DFT results

Within r2SCAN, a Ga atom (bonded to 4 O; 3.45 Å from the defect) at interstitial H (charge -1; as a hydroxyl; nearest metals Zn at 2.7 Å, In at 2.7 Å, In at 3.1 Å, Zn at 3.2 Å and Ga at 3.3 Å) in a-In–Ga–Zn–O with cation ratio In:Ga:Zn = 1:4:1 (remark: not checked against measurements; a learned potential made the glass; metals trap two of the electrons, and in HSE06 such forms are almost never as stable as charge +1; without the cell's charged background, about 0.2 eV higher per unit of positive charge; with the core hole its sign may differ) is found to have a Ga 1s XPS binding energy shift (initial-state approximation) referenced to the mean of all Ga sites in the defect-free film of 0.44 eV and a change in the atom's initial-state Ga 1s binding energy on introducing the defect of 0.03 eV. A Ga atom (bonded to 4 O; 3.93 Å from the defect) at an O vacancy (charge 0; the missing O was bonded to 3 In and 1 Ga; nearest metals Ga at 1.6 Å, In at 2.1 Å, In at 2.6 Å, In at 2.6 Å and Ga at 3.6 Å) in amorphous InGaO_x (In/Ga = 1/1) was studied in r2SCAN (remark: not checked against measurements; a learned potential made the glass; with the core hole its sign may differ), where its Ga 1s XPS binding energy shift (initial-state approximation) referenced to the mean of all Ga sites in the defect-free film equals 0.10 eV and its change in the atom's initial-state Ga 1s binding energy on introducing the defect equals 0.10 eV. Within r2SCAN, a Ga atom (bonded to 4 O; 3.95 Å from the defect) at an O vacancy holding one H (charge +1; as H on metal; the missing O was bonded to 3 Ga; nearest metals Ga at 1.8 Å, Ga at 1.8 Å, Ga at 2.0 Å, Zn at 2.9 Å and Ga at 3.0 Å) in amorphous GaZnO_x (Ga/Zn = 5/1) (remark: not checked against measurements; a learned potential made the glass; without the cell's charged background, about 0.2 eV higher per unit of positive charge; with the core hole its sign may differ) is found to have a Ga 1s XPS binding energy shift (initial-state approximation) referenced to the mean of all Ga sites in the defect-free film of -0.09 eV and a change in the atom's initial-state Ga 1s binding energy on introducing the defect of -0.10 eV. A Ga atom (bonded to 5 O; 3.27 Å from the defect) at an O vacancy holding two H (charge 0; as two H on metals; the missing O was bonded to 3 Ga; nearest metals Ga at 1.9 Å, Ga at 2.2 Å, Ga at 2.6 Å, Ga at 2.7 Å and Ga at 2.9 Å) in amorphous Ga2O3 was studied in r2SCAN (remark: not checked against measurements; a learned potential made the glass; with the core hole its sign may differ), where its Ga 1s XPS binding energy shift (initial-state approximation) referenced to the mean of all Ga sites in the defect-free film equals -0.02 eV and its change in the atom's initial-state Ga 1s binding energy on introducing the defect equals 0.02 eV. Within r2SCAN, a Ga atom (bonded to 4 O; 2.67 Å from the defect) at an O vacancy holding one H (charge +1; as H on metal; the missing O was bonded to 1 In and 2 Ga; nearest metals Ga at 1.7 Å, In at 2.2 Å, Ga at 2.8 Å, Ga at 3.0 Å and Ga at 3.3 Å) in amorphous InGaO_x (In/Ga = 1/5) (remark: not checked against measurements; a learned potential made the glass; includes a lasting rearrangement of the glass; without the cell's charged background, about 0.2 eV higher per unit of positive charge; with the core hole its sign may differ) is found to have a Ga 1s XPS binding energy shift (initial-state approximation) referenced to the mean of all Ga sites in the defect-free film of 0.35 eV and a change in the atom's initial-state Ga 1s binding energy on introducing the defect of 0.13 eV. Within r2SCAN, a Ga atom (with a share of the trapped electrons; neighbours O at 1.89, 1.95 and 1.98 Å; nearest metal Ga at 2.64 Å; 1.38 Å from the defect) at an O vacancy (charge 0; the missing O was bonded to 3 Ga; nearest metals Ga at 1.4 Å, Ga at 1.5 Å, Ga at 2.8 Å, Ga at 3.4 Å and Ga at 3.6 Å) in amorphous GaZnO_x (Ga/Zn = 2/1) (remark: not checked against measurements; a learned potential made the glass; includes a lasting rearrangement of the glass; with the core hole its sign may differ) is found to have a Ga 1s XPS binding energy shift (initial-state approximation) referenced to the mean of all Ga sites in the defect-free film of 0.27 eV and a change in the atom's initial-state Ga 1s binding energy on introducing the defect of -0.17 eV. Within r2SCAN, a Ga atom (bonded to 5 O; 3.02 Å from the defect) at an O vacancy (charge 0; the missing O was bonded to 3 Ga; nearest metals Ga at 1.5 Å, Ga at 1.5 Å, Ga at 2.4 Å, Ga at 3.0 Å and Ga at 3.0 Å) in amorphous InGaO_x (In/Ga = 1/2) (remark: not checked against measurements; a learned potential made the glass; with the core hole its sign may differ) is found to have a Ga 1s XPS binding energy shift (initial-state approximation) referenced to the mean of all Ga sites in the defect-free film of 0.25 eV and a change in the atom's initial-state Ga 1s binding energy on introducing the defect of -0.04 eV. A Ga atom (bonded to 5 O; 3.97 Å from the defect) at an O vacancy (charge +2; the missing O was bonded to 2 Ga and 1 Zn; nearest metals Zn at 2.1 Å, Ga at 2.4 Å, Zn at 2.9 Å, Ga at 2.9 Å and In at 3.1 Å) in amorphous InGaZnO4 was studied in r2SCAN (remark: not checked against measurements; a learned potential made the glass; without the cell's charged background, about 0.2 eV higher per unit of positive charge; with the core hole its sign may differ), where its Ga 1s XPS binding energy shift (initial-state approximation) referenced to the mean of all Ga sites in the defect-free film equals 0.17 eV and its change in the atom's initial-state Ga 1s binding energy on introducing the defect equals 0.28 eV. Within r2SCAN, a Ga atom (bonded to 5 O; to 4 O without the defect; 3.28 Å from the defect) at an O vacancy (charge 0; the missing O was bonded to 1 Ga and 3 Zn; nearest metals Zn at 1.7 Å, Zn at 1.7 Å, Zn at 1.9 Å, Ga at 2.1 Å and Ga at 3.3 Å) in a-In–Ga–Zn–O with cation ratio In:Ga:Zn = 1:3:6 (remark: not checked against measurements; a learned potential made the glass; with the core hole its sign may differ) is found to have a Ga 1s XPS binding energy shift (initial-state approximation) referenced to the mean of all Ga sites in the defect-free film of 0.22 eV and a change in the atom's initial-state Ga 1s binding energy on introducing the defect of 0.14 eV.